Co2RuSi6 (space group P-3m1); DFT-PBEsol (remark: doubtful: it includes the strain energy of another functional's geometry); formation energy per atom: -0.45 eV atom⁻¹
titanium vanadium oxide Ti₃VO₈ (space group #12), (100) in-plane biaxial strain of -0.75%; MACE-MPA-0 (machine-learned potential); V/N: 10.6 Å^3/atom
zirconium nickel zinc germanide Zr₂NiZnGe₂ (space group #71), (010) in-plane biaxial strain of -0.8%; DFT-PBEsol; unit-cell parameter a: 3.683 angstrom; lattice constant b: 3.854 angstrom; c-axis length: 13.43 angstrom; crystal density: 7.874 g cm⁻³; mean nearest-neighbor separation: 2.588 angstrom; shortest bond length from Ni to its first coordination sphere: 2.502 angstrom
Al₃NP₂ (space group #21), +1% uniaxial deformation along [100]; MACE-MPA-0 (machine-learned potential); total energy per atom referenced to zero strain: 0.383 meV/atom; uniaxial normal stress (compression negative): 0.742 GPa
ordered Mg₀.₅Cd₀.₅WO₄ (space group #3), +3.6% uniaxial deformation along [001]; DFT (r2SCAN); calculated Eg^dir: 3.470 eV
La2Ru6SiGe3 (space group P-6m2), -2.4% biaxial strain in the (0001) plane; DFT-PBEsol (remark: doubtful); total energy per atom referenced to zero strain: 18.48 meV/atom
GeZrO4 (space group Cmmm); GW (G0W0@PBE); calculated electronic band gap: 2.65 eV
TiNbCu₂ intermetallic (space group #25), at 2 GPa; DFT-PBE; density of states within about 0.2 eV of the Fermi energy: 0.725 states/eV per atom; average Fermi velocity: 3.807 10⁵ m/s
Sr2MgGe2O7 (space group P-421m), +1% uniaxial strain along [001], other dimensions held; DFT (r2SCAN); electron effective mass m*: 0.42 m_0
BaSrZr2O6 (space group Imm2); MACE-MPA-0+D3(BJ) (machine-learned potential) (remark: without LO-TO splitting); maximum zone-center phonon frequency (no LO-TO splitting): 759 cm^-1
Y2ScInN4 (space group R3m), at 4 GPa; DFT-PBEsol; V/N: 12.8 Å^3/atom
cubic perovskite KPbBr3 (space group Pm-3m); SCAN; formation energy per atom: -1.41 eV atom⁻¹
PtCu₃ intermetallic (space group #221); PET-OMAD-S (machine-learned potential); lowest optical-branch frequency at the BZ center (negative for an imaginary mode): 134.4 cm^-1
BeLa2Sb2Te (space group P-6m2); r2SCAN+rVV10; formation energy per atom: -0.78 eV atom⁻¹
half-Heusler LuNiBi (space group F-43m), -1.5% biaxial strain in the (001) plane; DFT-PBE (remark: without LO-TO splitting); maximum zone-center phonon frequency (no LO-TO splitting): 178 cm^-1
Ag2Cu2Al (space group Immm), +2.4% biaxial strain in the (100) plane; DFT (r2SCAN); density of states within about 0.2 eV of the Fermi energy: 0.252 states/eV per atom; total energy per atom referenced to zero strain: 7.680 meV/atom; mean biaxial stress (tension positive): 3.748 GPa
thallium bismuth selenide TlBiSe₂ (space group #166); PET-OMat-S (machine-learned potential); V/N: 30.7 Å^3/atom
calcium hafnium ruthenium germanide CaHfRu₄Ge₄ (space group #12); DFT-PBE; V/N: 17.5 Å^3/atom
ordered Zr₀.₄Ti₀.₆N (space group #166); DFT (LDA); V/N: 10.1 Å^3/atom
CsNiSnO4 (space group P21); DFT (r2SCAN); largest single-site spin moment (m_max): 1.950 Bohr magnetons
indium gallium aluminum nitride In₂GaAl₃N₆ (space group #8), +1.6% [010] uniaxial strain, lateral dimensions fixed; PBE0@PBE; calculated electronic band gap: 3.15 eV
ordered Sr₂.₅Ca₀.₅Sn₀.₅Ge₀.₅O (space group #38); DFT (r2SCAN); V/N: 25.7 Å^3/atom
vanadium ruthenium cobalt silicide V₃RuCo₂Si₃ (space group #44), under biaxial strain of +2.4% in the (001) plane, other dimensions fixed; CHGNet 0.3.0 (machine-learned potential); total energy per atom referenced to zero strain: 17.63 meV/atom; mean biaxial stress (tension positive): 7.923 GPa
GaAl6N7 (space group R3m), +1.5% biaxial strain in the (0001) plane; DFT-PBEsol; unit-cell parameter a: 3.154 angstrom; c-axis length: 52.98 angstrom; crystal density: 3.597 g cm⁻³; mean nearest-neighbor separation: 1.903 angstrom; shortest bond length from Ga to its first coordination sphere: 1.941 angstrom; longest Ga bond length in the first coordination shell: 1.959 angstrom